Calculated properties

LDA gives VRuIrGa [F-43m, No. 216] a V/N of 13.1 Å3/atom. r²SCAN-L predicts that Ga7AlN4P4 [P3m1, No. 156] has a V/N of 15.5 Å3/atom.